Compound, Symmetry, Case, Theory, Remark, Result
"SiO2(101) (α-cristobalite, single SiOH: 4.9 nm⁻²)", -, "Cl atom (in Cl2Hf; bonded to Hf; one of 2 alike) of the adsorbed product of the step O-H* + O-HfCl3* → (O)2HfCl2* + HCl (earlier: HfCl4 binds at O-H and loses Cl as HCl), adsorption density 0.61 nm⁻²", PBEsol ΔSCF on r2SCAN+rVV10 geometries, "its lab check passed, but had no case like this; the product may have lower forms", BE(Cl 2p3/2) relative to E_vac of the surface prior to adsorption (single-line experimental calibration) 205.15 eV
"P-O cleavage in PO(OH)2-OSi(OH)3 (cluster model of PSG, water as reactant and solvent)", -, associative reaction in pure water with 3 more waters included explicitly, LC-ωPBE-D3(BJ)/SMD//B3LYP-D4, this method missed its lab check, activation free energy at 25 °C (largest rise from the reactants or any earlier minimum) 134.9 kJ/mol; lg(k/s⁻¹) per bond from Eyring theory in pure H2O at 25 °C -10.8
zincblende Si0.5Ge0.5, F-43m, "B interstitial (B_i), an ordered alloy, charge -1, Cs symmetry, local vibrational mode: the 4th highest of 5 found about its light atoms, in a phonon gap", DFT (r2SCAN), "its lab check passed, but had no case like this; the defect has a further local mode, which wasn't calculated; may depend on the cell's size and k-points", harmonic vibrational frequency shift on substituting ¹⁰B for the defect's ¹¹B 1.5 1/cm
amorphous InZnO_x (In/Zn = 2/1), -, "O atom (bonded to 3 In and 1 Zn; to 2 In and 1 Zn without the defect; 3.61 Å from the defect) at interstitial H (charge -1; as a hydroxyl; nearest metals In at 2.5 Å, Zn at 2.6 Å, In at 2.7 Å, In at 2.9 Å and In at 2.9 Å)", DFT (r2SCAN), "not checked against measurements; a learned potential made the glass; it may ionize in a larger cell; metals trap two of the electrons, and in HSE06 such forms are almost never as stable as charge +1; includes a lasting rearrangement of the glass; without the cell's charged background, about 0.2 eV higher per unit of positive charge; with the core hole its sign may differ", initial-state chemical shift of the O 1s binding energy from its mean in the defect-free film -0.04 eV; initial-state O 1s core-level binding energy shift relative to the same atom in the defect-free structure 0.12 eV
amorphous InGaZnO4 of low density (5.24 g/cm³), -, "O atom (bonded to 1 In and 2 Ga; 2.97 Å from the defect) at an O vacancy holding two H (charge 0; as two H on metals; the missing O was bonded to 2 Ga and 1 Zn; nearest metals Ga at 1.9 Å, Zn at 2.1 Å, Ga at 2.2 Å, In at 3.4 Å and Ga at 3.7 Å)", DFT (r2SCAN), not checked against measurements; a learned potential made the glass; with the core hole its sign may differ, initial-state chemical shift of the O 1s binding energy from its mean in the defect-free film 0.20 eV; initial-state O 1s core-level binding energy shift relative to the same atom in the defect-free structure 0.12 eV
Mo(110) (clean surface), -, "(dimethylamino)dimethyl(3,3,3-trifluoropropyl)silane adsorbed, 1.12 nm² supercell", r2SCAN+rVV10, -, E_ads of the molecule (negative = bound) -1.48 eV
free-standing (111) slab of nonpolar orthorhombic (Pbcn) ZrO2 with 5 cation layers, -, "2 O removed from each face of the 48 Å² slab cell with 2 F added for each one, indexed using cell edges of 5.0, 5.6 and 5.2 Å", r2SCAN+rVV10, not checked against measurements; the Pbcn crystal isn't quite a minimum, "CN_eff (cation layer 1 from the surface, two-face average) 5.3; CN_eff (cation layer 2 from the surface, two-face average) 5.7; CN_eff (cation layer 3 from the surface, two-face average) 5.8"
aluminum nitride, -, Ir substitutional on Al (IrAl), r2SCAN with HSE06 band edges, "spin-orbit coupling matters here, and is left out; less sure for a partly filled d or f shell; the host's gap may be too narrow", E(1−/2−) - E_VBM 4.33 eV; E_CBM - E(1−/2−) 1.27 eV
"zinc- and titanium-codoped wurtzite Al0.75Sc0.25N, with 8.33% and 8.33% of cation sites occupied, respectively", -, "fully relaxed Al28Sc12Ti4Zn4N48 supercell, one special quasi-random structure", r2SCAN+rVV10, -, mean BEC of Al perpendicular to c 2.66 e; mean Z*33 of Al (3 ∥ c) 2.80 e; mean BEC of Ti perpendicular to c 3.51 e; mean Z*33 of Ti (3 ∥ c) 3.95 e; mean BEC of Sc perpendicular to c 3.07 e; mean Z*33 of Sc (3 ∥ c) 3.35 e
gaseous SiH(NEt2), -, name: (diethylamido)hydridosilicon, binary-encounter-Bethe (BEB) theory on Hartree-Fock orbitals with an ωB97M-V threshold, not checked against measurements, total ionisation cross section σ_ion for 70 eV electrons 16.5 Å²; total ionisation cross section σ_ion for 100 eV electrons 15.9 Å²; total ionisation cross section σ_ion for 200 eV electrons 12.4 Å²; total ionisation cross section σ_ion for 500 eV electrons 7.17 Å²; total ionisation cross section σ_ion for 1000 eV electrons 4.32 Å²
gaseous Te(SMe)2, -, name: bis(methanethiolato)tellurium, binary-encounter-Bethe (BEB) theory on Hartree-Fock orbitals with an ωB97M-V threshold, not checked against measurements, Maxwellian EII rate coefficient at kT_e = 2 eV 1e-15 m³/s; Maxwellian EII rate coefficient at kT_e = 3 eV 6.7e-15 m³/s; Maxwellian EII rate coefficient at kT_e = 5 eV 3.5e-14 m³/s; Maxwellian EII rate coefficient at kT_e = 10 eV 1.5e-13 m³/s
charge-compensated Y/Ga co-doped polar orthorhombic ZrO2 (Pca2_1) with Y on 6.25% and Ga on 6.25% of cation sites and vacancies on 3.12% of O sites, -, "unstressed, one Zr28Y2Ga2O62 special quasi-random structure, single-domain, long axis labelled 1, positive 3 along the polarization relative to the fluorite parent phase", hybrid DFT (HSE06), not checked against measurements; the polar phase is strongly distorted, piezoelectric charge coefficient (d31) -0.1 pm/V; piezoelectric charge coefficient (d32) -2.6 pm/V; piezoelectric charge coefficient (d15) -1.2 pm/V; piezoelectric charge coefficient (d24) 10.8 pm/V